We ran TASK on an As vacancy near the interface of HfO2 on GaAs(110) (7.1 Å into the GaAs from interface 1, the upper (110) face of GaAs against HfO2, at a site bonded to 4 Ga) (remark: one site in one model; the same calculation in HSE06 missed its lab check) and found that its thermodynamic charge-state transition energy (+1/-1) from the valence band top of GaAs is 0.58 eV.
When the reaction Si-C + H2 → Si-H + H-C of one molecule with one Si-C bond in Si<sub>46</sub>N<sub>32</sub>C<sub>26</sub>H<sub>28</sub> model of a-SiCN:H at 21 at% H (at one 1.9 Å bond picked for a low product, with the attacked Si bonded to 2 N and 2 C, and the leaving C to 3 Si at angles of 110° and 117° to the bond) is calculated with r2SCAN+rVV10 (remark: the glass is a bond-switching model; this glass's gap and easiest reactions may be those of defects), the ΔZPE of the pre-reaction complex (vs. free molecule + bare glass) is 0.19 eV.
When a Ga atom (bonded to 4 O; 1.83 Å from the defect) at an O vacancy with one H 2.5 Å away (charge +1; as H on metal; the missing O was bonded to 3 Ga; the metals nearest to the vacant site are Ga at 1.8 Å, Ga at 2.2 Å, Ga at 2.3 Å, Zn at 2.8 Å and Ga at 3.1 Å) in amorphous In-Ga-Zn oxide (In:Ga:Zn = 1:4:1) is calculated with r²SCAN (remark: not checked against measurements; a learned potential made the glass; without the cell's charged background, about 0.2 eV higher per unit of positive charge; with the core hole its sign may differ), the initial-state gallium 1s core-electron binding energy minus its mean value in the film without defects is 0.17 eV and the initial-state Ga 1s core-level binding energy shift relative to the same atom in the defect-free structure is 0.37 eV.
When the band of the symmetric C-H stretch of CH3 bonded to N (6 modes per cell) at the reacting site after the step Ti(NMe2)4 → Ti(NMe2)3* + NMe2* on Ru(0001) covered by a quarter monolayer of hcp-hollow O in a (2×2) structure (1.0 nm² cell) is calculated with GGA-PBEsol (remark: the product may have lower forms), the average length of the bonds undergoing the stretching vibration is 1.113 angstrom.
When the recoil ejection of HfF2 from the surface of hydroxylated monoclinic HfO<sub>2</sub>(-111) surface (terminal OH 2.3 nm⁻², bridging OH 2.3 nm⁻²) after OH-to-F substitution of 3.1 nm⁻² (kick along the outward normal to the group HfF2 as a whole with ligands that it shared with its neighbours, which has 5 Hf-O and 1 F-Hf bonds to the surface and whose Hf lies 1.85 Å below the highest atom, 1.31 nm² cell at 0 K) is calculated with r2SCAN molecular dynamics (remark: not checked against measurements; may be off, as the trajectory didn't conserve energy well; a weaker kick sends it skimming sideways, and might free it in the end; the threshold for a recoil of one of its atoms alone could be quite different), the threshold recoil energy for ejection of Hf as HfF<sub>2</sub>O is 17.0 eV.
When interstitial Ni neighboring S on a lattice site in diamond cubic silicon (charge +1, spin 1/2, about C1 symmetry, nucleus: Si with 4 Si at 2.35 to 2.37 Å, 4.79 Å from the atom with the most spin) is calculated with PBEsol on HSE06 geometries (remark: the isotropic part lacks core polarization), the isotropic ²⁹Si hyperfine parameter A<sub>iso</sub> is -38.4 MHz and the anisotropic part b of the silicon-29 hyperfine interaction (where A∥ = a + 2b) is -2.50 MHz.
We ran r²SCAN on zirconium nitride in Fm-3m (under a constant hydrostatic tension of 2 GPa, in shear on (110) along [1-10], other stresses relaxed, stress and strain counted from the hydrostatic state) (remark: not checked against measurements; approximate; only a few wavevectors were tested) and found that its soft-phonon-limited theoretical strength (true stress) is 21.6 GPa and its engineering shear strain at which the crystal first becomes unstable is 12.0 %.
We ran LAK on r2SCAN geometries on an O atom (bonded to 1 In, 1 Ga and 2 Zn at 1.85 to 2.18 Å) in non-crystalline In–Ga–Zn oxide with [In]:[Ga]:[Zn] = 2:1:1 (defect-free, quenched sample 8) (remark: such values missed their lab check; a learned potential made the glass; the sign means little, as η is near 1) and found that its ¹⁷O NMR quadrupolar coupling parameter C_Q is 3.75 MHz.
We ran PBEsol on r2SCAN+rVV10 geometries on a capacitor at V = 0 (film: wurtzite ZnO (0001), both electrodes: VN (111) with V termination) (8 cation planes thick, rock-salt VN strained to fit the film, single domain) (remark: the same calculation in r2SCAN+rVV10 missed its lab check; an electrode reconstructed; an interface reacted; carriers spilled into the film in r2SCAN+rVV10, so barriers and fields reflect a pinned band edge, not the interface; includes any change in the interface's bonding) and found that its ferroelectric modulation of the electron barrier height (polarisation away from minus towards the electrode) is -0.95 eV.
We ran LC-ωPBE-D3(BJ)/SMD//B3LYP-D4 on the Ge–Si oxidation reaction between HO<sub>2</sub>⁻ and the Ge(SiH<sub>3</sub>)(OH)F–SiH<sub>3</sub> molecular cluster model of SiGe in aqueous solution (3 further explicit waters, etchant at 1 mol/L, multistep oxidation) (remark: this method missed its lab check; no saddle was found, so a constrained structure stands in for it) and found that its ΔG of TS1 for Si-O bond formation at 25 °C with respect to the separate reactants is 20.9 kJ/mol and its Gibbs free energy of TS2 (Ge–Si bond cleavage) relative to the separated reactants at 25 °C is 18.0 kJ/mol.
We ran r2SCAN ΔSCF on r2SCAN+rVV10 geometries on a Cl atom (in Cl4W; bonded to W) of the adsorbed product of the step WCl5 → WCl4* + Cl* on clean Co(0001) surface (coverage 1.19 per nm²) (remark: not checked against measurements; the program warned about the relaxation's electronic state; the product may have lower forms) and found that its Cl 2p3/2 binding energy shift relative to Cl bonded to H in gas-phase HCl (work function of the adsorbate-free surface added) is -4.24 eV, its Cl 2p3/2 BE shift, initial-state part (adsorbate-free surface WF added, reference: Cl bonded to H in gas-phase HCl) is -0.23 eV and its Cl 2p3/2 BE shift due to final-state effects, referenced to Cl bound to H in HCl vapor (WF of the adsorbate-free surface added to the BE) is -4.01 eV.
We ran BEEF-vdW on rev-vdW-DF2 geometries on an ordered monolayer of the thiol C6H5F9S (R-SH → RS* + ½ H2, R = 1H,1H,2H,2H-perfluorohexyl) on bare Ir(111) surface (2.62 molecules per nm², 1 per cell) (remark: not checked against measurements) and found that its bare-substrate work function is 5.72 eV.
When titanium-doped Zn<sub>2</sub>SnO<sub>4</sub> (P<sub>4122</sub>) with Ti substituting on 3.12% of Zn sites (7.7×10²⁰ cm⁻³) (periodic array of neutral dopants, site beside 6 O, at the undoped r2SCAN lattice, no spin-orbit coupling) is calculated with LAK on r2SCAN geometries (remark: not checked against measurements), the folding-corrected band slope dE/dk at the Fermi surface relative to the undoped band's is 0.97, the Bloch spectral weight of the unfolded band at the Fermi level E<sub>F</sub> is 98 %, the fraction of the band's weight on titanium at the Fermi surface is 1.6 % and the percentage contribution of the replaced atom to the undoped band at the Fermi level is 0.6 %.
We ran PBEsol + non-self-consistent spin-orbit coupling on rescaled r2SCAN geometries on an unsupported 1.79-nm-thick nanosheet with (100) faces, made of tantalum carbide in Fm-3m (8 atomic layers, 300 K, current along [011]) (remark: not checked against measurements) and found that its ballistic conductance per unit width for a Fermi level shift of -0.2 eV is 21.1 G₀/nm, its ballistic conductance per unit width for a Fermi level shift of -0.1 eV is 21.9 G₀/nm, its ballistic conductance per unit width for a Fermi level shift of +0.1 eV is 24.0 G₀/nm and its ballistic conductance per unit width for a Fermi level shift of +0.2 eV is 25.2 G₀/nm.
We ran rev-vdW-DF2 on an ordered monolayer of the amine C8H19N (R-NH2 → RNH2*, R = octyl) on bare MgO(100) (3.79 molecules per nm², 1 per cell) and found that its tail gauche bond count is 0 per cell, its average number of bonds to the surface is 1 per molecule and its molecule–substrate bond length d(N–Mg) is 2.29 angstrom.
When substitutional Si on the Al site neighboring substitutional Si on the Al site in theta-alumina (charge +1, spin 1/2, on the Al site with 4 O at a mean 1.77 Å and the Al site with 4 O at a mean 1.77 Å, about Cs symmetry) is calculated with r2SCAN on HSE06 geometries (remark: this charge is never the stable one), the integrated spin density summed over all Al sites is 0.05 electrons, the integrated spin density summed over all O sites is 0.42 electrons and the integrated spin density summed over all Si sites is 0.53 electrons.
We ran ωB97X-D3(BJ) on the gas-phase protolysis Pt(MeCp)(CH3)3 + CH3CH2OH → Pt(CH3CH2O)(MeCp)(CH3)2 + CH4 and found that its Pt–C bond distance (reacting bond, first reactant) is 2.05 angstrom, its Mayer bond order of the reacting Pt-C bond in the first reactant is 0.95, its Hirshfeld partial charge on the Pt atom of the first reactant is 0.49 e, its length of the reacting H–O bond in the second reactant is 0.96 angstrom and its MBO of the reacting H–O bond in reactant 2 is 0.98.
We ran PBEsol on rescaled r2SCAN geometries on an extra Cl atom in amorphous Ru72B28 (in one cell, at the highest saddle of the easiest endless path, with nearby atoms B 1.82, Ru 2.24, Ru 2.25, Ru 2.30, Ru 2.51, Ru 2.76, Ru 2.79, Ru 2.87 Å away, without zero-point energy) (remark: not checked against measurements; a most stable site has a host atom moved to another place, and a lower one may have been missed; for H in metallic glasses such barriers are mostly above the measured ones; a learned potential made the glass) and found that its diffusion activation energy E<sub>D</sub> is 2.17 eV.
We ran HSE06-D3(BJ)//r2SCAN+rVV10 on a neutral In atom on Si's site in clean Si(001)-2×1, calculated in a cell of four dimers (1.18 nm² cell) (remark: r2SCAN+rVV10 missed its lab check; its electronic state is in doubt; may include the trapping of the dopant's carrier) and found that its E<sub>seg</sub>, 9th → 6th layer (negative if favorable) is -0.07 eV.
When the reaction Ta-O + CH3OH → Ta-OCH3 + H-O of one molecule with one Ta-O bond in amorphous Ta2O5 (at one 2.03 Å bond picked as typical, with the attacked Ta bonded to 6 O, and the leaving O to 3 Ta at angles of 130° and 135° to the bond, with the molecule beside it, before it reacts) is calculated with r2SCAN+rVV10 (remark: a learned potential made the glass; other bonds change too), the interatomic distance from the attacked Ta center to the leaving-group O is 2.05 angstrom, the distance between the attacked Ta and the O of the molecule is 4.15 angstrom, the d(O_molecule–H_transferred) is 0.99 angstrom and the separation between the departing oxygen and the hydrogen being transferred is 3.65 angstrom.
When the gas-phase reaction Rh(CH<sub>2</sub>CHCH<sub>2</sub>)(CO)<sub>2</sub> + PH<sub>3</sub> → Rh(PH<sub>2</sub>)(CO)<sub>2</sub> + CH<sub>3</sub>CHCH<sub>2</sub> is calculated with CCSD(T)//ωB97X-D3(BJ) (remark: the same calculation in ωB97M-V missed its lab check on transition metals' reaction enthalpies), the molar reaction enthalpy Δ<sub>r</sub>H at T = 298 K is 76.7 kJ/mol.
We ran HSE on interstitial Co in diamond-cubic germanium in Fd-3m (at the measured lattice, charge +1, spin 1, about Td symmetry) and found that its integrated spin density summed over all Co sites is 1.89 electrons and its integrated spin density summed over all Ge sites is 0.11 electrons.
When polar orthorhombic (Pca21) Hf<sub>0.5</sub>Zr<sub>0.5</sub>O<sub>2</sub> with Lu on 6.25% of the cation sites and compensating vacancies on 1.56% of the O sites ((001) film at -2% biaxial strain, one quasi-random Hf15Zr15Lu2O63 cell, uniform polarization reversal through the tetragonal structure) is calculated with GGA-PBEsol (remark: the same calculation in r2SCAN+rVV10 missed its lab check; real films switch at far lower fields), the theoretical intrinsic coercivity from the steepest slope of the polarization-reversal path, forward is 10.2 MV/cm and the intrinsic coercive field from the maximum slope of the switching path, backward is 8.5 MV/cm.
When an O atom (bonded to 3 Ga at 1.88 to 1.95 Å) in indium gallium oxide (amorphous, 1 In per 5 Ga) (defect-free, quenched sample 6) is calculated with r2SCAN with semicore states (remark: such values missed their lab check; a learned potential made the glass), the ¹⁷O NMR quadrupolar coupling parameter C_Q is 6.10 MHz.
When gaseous Al(CH3C(O)O)(CH3)Cl is calculated with ωB97X-D3(BJ), the permanent dipole moment is 3.88 D.
When the B(OH)<sub>2</sub>-OSi(OH)<sub>3</sub> + HF<sub>2</sub>⁻ reaction in water (B–O cleavage, borosilicate glass cluster model) (4 further explicit waters, etchant at 1 mol/L, associative path) is calculated with ωB97M-V/C-PCM//B3LYP-D4 (remark: this method missed its lab check), the Gibbs free energy of the reactant complex relative to the separated reactants at 25 °C is -0.9 kJ/mol, the relative Gibbs energy of TS1 (B-F bond forming and H transfer, 25 °C, separated reactants taken as zero) is 39.2 kJ/mol, the free energy of the adduct intermediate relative to the isolated reactants at 25 °C is -6.8 kJ/mol, the relative Gibbs energy of TS2 (B-O cleavage and H transfer, 25 °C, separated reactants = 0) is 27.9 kJ/mol and the Gibbs energy ΔG of the post-reactive complex relative to the reactants at infinite separation (25 °C) is 12.3 kJ/mol.
When a single Zr adatom at a close-packed step of Ta(110) is calculated with r2SCAN+rVV10 (remark: this method missed its lab check on barriers; the slab's magnetism may be an artefact), the terrace hopping barrier, upper terrace is 0.183 eV, the step-edge diffusion barrier (hopping along the step's foot) is 0.318 eV, the step-edge crossing barrier for a downward hop, referenced to the adatom at the upper edge is 1.542 eV, the Schwoebel barrier for hopping over the step edge (descent saddle less terrace saddle) is 1.344 eV, the exchange barrier for interlayer transport down the step, measured from the upper-edge site is 0.560 eV and the excess energy of the exchange-descent transition state over the terrace-diffusion transition state is 0.362 eV.
When a surface O atom (bonded to Si, and to Si of the adsorbate; 0.3 Å below the adsorbate-free surface's top heavy atom) beside the adsorbed product of the step O-Si(OEt)3* + O3 → O-Si(OEt)2(OCHMe-OOOH)* (earlier: Si(OEt)4 binds at O-H and loses OEt as EtOH) on α-cristobalite SiO2(101) with 4.9 single silanols per nm² (coverage 0.61 per nm²) is calculated with PBEsol ΔSCF on r2SCAN+rVV10 geometries (remark: its lab check passed, but had no case like this; the product may have lower forms), the O 1s binding energy (referenced to the vacuum level of the adsorbate-free surface, calibrated to one measured line) is 538.20 eV and the O 1s binding energy shift relative to the substrate peak is 0.26 eV.
When an In atom (bonded to 5 O; 3.78 Å from the defect) at an O vacancy (charge 0; the missing O was bonded to 1 In and 2 Ga; nearest metals Ga at 1.5 Å, Ga at 1.7 Å, In at 2.7 Å, Ga at 3.3 Å and Zn at 3.6 Å) in non-crystalline In–Ga–Zn oxide with [In]:[Ga]:[Zn] = 3:2:1 is calculated with LAK on r2SCAN geometries (remark: such values missed their lab check, which had only other elements; a learned potential made the glass; the sign means little, as η is near 1), the ¹¹⁵In nuclear quadrupole coupling constant (C_Q) is -195 MHz.
When the etch step (*N)3Si(OH) + H2O(g) + H2O(g) → (*N)2Si(OH)2 + *NH + H2O(g) (H2O breaking the Si-N back bond, with a second H2O as the proton's relay) on amorphous Si<sub>3</sub>N<sub>4</sub> substrate covered with NH<sub>2</sub> at 4.3 per nm² and NH at 4.3 per nm² (at the Si that starts bonded to O at 1.65, N at 1.73, N at 1.78 and N at 1.79 Å, whose 1.78 Å bond breaks, 1.16 nm² cell) is calculated with transition-state theory on HSE06-D3(BJ)//r2SCAN+rVV10 (remark: r2SCAN+rVV10 missed its lab check on barriers; a higher saddle may lie on the way; its edge-sharing tetrahedra may be unusually reactive; one patch of a glass that a learned potential made; one site of one small amorphous model; the surface is metastable, as it has a lower form), the log10 of the rate constant in s⁻¹ for reaction from the adsorbed state at 25 °C is -16.0, the log10 of the rate constant in s⁻¹ for reaction from the adsorbed state at 250 °C is -4.2 and the log10 of the rate constant in s⁻¹ for reaction from the adsorbed state at 600 °C is 1.9.
We ran LAK on r2SCAN geometries on a Ga atom (bonded to 4 O; 3.73 Å from the defect) at interstitial H (charge -1; as H on metal; nearest metals In at 1.8 Å, Ga at 2.3 Å, In at 2.9 Å, In at 2.9 Å and In at 3.7 Å) in non-crystalline In–Ga–Zn oxide with [In]:[Ga]:[Zn] = 10:1:1 (remark: such values missed their lab check; a learned potential made the glass; usually not the lowest form at this charge) and found that its ⁷¹Ga quadrupole coupling constant (C_Q) is 16.3 MHz.
When rock salt GaN with Mg on 4.17% of the cation sites and Sn on 4.17% of the cation sites (stress-free, one quasi-random Ga44Mg2Sn2N48 cell) is calculated with GGA-PBEsol (remark: the same calculation in r2SCAN+rVV10 missed its lab check), the energy relative to the wurtzite phase is 779.4 meV per formula unit.